Calculated properties

At the EAM (force field) level, orthorhombic W₆TaTi (Pmmm) shows a modulus of rigidity (Hill average) of 128.1 GPa, a Hill-averaged Young's modulus of 330.1 GPa, a Poisson's ratio from the Hill-averaged bulk and shear moduli of 0.288, an aggregate compressional wave velocity VP of 5.026 km/s, a transverse acoustic velocity vT in polycrystalline form of 2.742 km/s and a Debye temperature from elastic wave velocities of 359.7 K.